DFT results

Calculations on orthorhombic La2Pt2SiGe3 in Amm2, No. 38 (-1.5% [001] uniaxial strain) with r²SCAN yield a d_max from Pt to its first coordination shell of 2.542 Å and a mean transverse strain ε_trans of 0.542 %.